Simulation summary

| crystal | case | theory | beta angle of the monoclinic unit cell [°] | volume per cation site [Å^3] |
|---|---|---|---|---|
| Ba-Nb co-doped m-HfO2 (P21/c), 6.25 cat% Ba and 12.5 cat% Nb | zero stress, one Hf26Nb4Ba2O64 special quasirandom structure (SQS) | r2SCAN+rVV10 | 98.4 | 35.04 |